Within r²SCAN+rVV10 with HSE06 band edges, Ce on the W site (Ce_W) in 2H-tungsten disulfide (remark: not checked against measurements) is found to have a ZPL energy for hole capture by the -2 charge state of 0.81 eV, an E_rel (h⁺ capture at q = -2) of 0.02 eV and a PL FWHM (300 K, hole capture, initial charge -2) of 0.07 eV. Within r²SCAN with HSE06 band edges, the Ru interstitial (Ruᵢ) in polar orthorhombic zirconia (remark: a lower state may be missing) is found to have a ZPL energy for hole capture by the 0 charge state of 3.36 eV, an E_rel (h⁺ capture at q = 0) of 0.94 eV, a mean phonon energy ħω for hole capture at q = 0 of 60 meV, a lower limit of the Huang-Rhys parameter for hole capture at q = 0 of 15.6, a classical barrier height Eb for nonradiative h⁺ capture at q = 0 of 1.55 eV and a PL FWHM (300 K, hole capture, initial charge 0) of 0.62 eV. Within DD-RSH-CAM, the P interstitial (Pᵢ) in GeAsSe (#52) (remark: a lower state may be missing; a charge may not be stable; this method missed its lab check on levels) is found to have a ZPL of the conduction-band-to-defect transition (initial charge state 0) of 1.34 eV, a relaxation energy E_rel (electron capture, initial charge 0) of 0.25 eV, an avg. phonon energy (e⁻ capture at q = 0) of 18 meV, a Huang–Rhys factor S (lower bound, electron capture, q = 0) of 13.9, a classical ΔEb for nonradiative electron capture at charge 0 of 1.15 eV and a vertical emission energy for radiative electron capture by the 0 state of 1.08 eV. Within DD-RSH-CAM, Mn on C's site in β-SiC (remark: this method missed its lab check on levels) is found to have a ZPL energy for hole capture by the +1 charge state of 1.90 eV, an E_rel (h⁺ capture at q = +1) of 0.44 eV, a mean phonon energy ħω for hole capture at q = +1 of 57 meV, a lower limit of the Huang-Rhys parameter for hole capture at q = +1 of 7.8, a classical barrier height Eb for nonradiative h⁺ capture at q = +1 of 1.21 eV and a photoluminescence peak energy for radiative recombination of a valence-band hole with the defect in charge state +1 of 1.46 eV. W on the Pb site (W_Pb) in PZT 50/50 (Pb₂ZrTiO₆) (#160) (at the 3a Wyckoff position with 9 O nearest neighbours, average distance 2.77 Å) was studied in DD-RSH-CAM (remark: a charge may not be stable), where its ZPL energy for hole capture by the +3 charge state equals 2.80 eV, its E_rel (h⁺ capture at q = +3) equals 1.49 eV, its photoluminescence peak energy for radiative recombination of a valence-band hole with the defect in charge state +3 equals 1.30 eV and its PL FWHM (300 K, hole capture, initial charge +3) equals 0.77 eV. As on the O site (As_O) in cuprous oxide (Cu₂O) (#224) was studied in HSE06 (remark: not checked against measurements), where its ZPL of the conduction-band-to-defect transition (initial charge state 0) equals 1.47 eV, its relaxation energy E_rel (electron capture, initial charge 0) equals 0.68 eV, its avg. phonon energy (e⁻ capture at q = 0) equals 14 meV, its classical ΔEb for nonradiative electron capture at charge 0 equals 0.23 eV, its vertical emission energy for radiative electron capture by the 0 state equals 0.79 eV and its photoluminescence linewidth at 300 K for recombination of a conduction-band electron with the defect in charge state 0 equals 0.45 eV. Within HSE06, interstitial W in HfSiO4 (I41/amd) (remark: a lower state may be missing; this method missed its lab check on levels) is found to have a ZPL of the conduction-band-to-defect transition (initial charge state +3) of 4.00 eV, a relaxation energy E_rel (electron capture, initial charge +3) of 0.94 eV, an avg. phonon energy (e⁻ capture at q = +3) of 78 meV, a Huang–Rhys factor S (lower bound, electron capture, q = +3) of 12.0, a classical ΔEb for nonradiative electron capture at charge +3 of 2.51 eV and a vertical emission energy for radiative electron capture by the +3 state of 3.06 eV. Within HSE06, Sr on the Sn site (Sr_Sn) in rutile tin dioxide (#136) is found to have a ZPL of the conduction-band-to-defect transition (initial charge state -1) of 1.73 eV, a relaxation energy E_rel (electron capture, initial charge -1) of 1.32 eV, an avg. phonon energy (e⁻ capture at q = -1) of 48 meV, a Huang–Rhys factor S (lower bound, electron capture, q = -1) of 27.3 and a classical ΔEb for nonradiative electron capture at charge -1 of 0.03 eV.